Computed values

orthorhombic K2Li3AlSe4 (C222) by DFT-PBE => density 2.99 g/cm³, energy above competing phases -27 meV/atom, cohesive energy 3.30 eV/atom